zinc blende gallium(III) arsenide, N_{As}-S_{As} associate, charge state +1, Cs symmetry by RPBE at r2SCAN's lattice (remark: the cell may be too small) -> ⟨d(N–Ga)⟩ (defect N, 4 neighbors, 64-site cell, 1 k-point) 2.082 Å, ⟨d(S–Ga)⟩ (defect S, 3 neighbors, 64-site cell, 1 k-point) 2.474 Å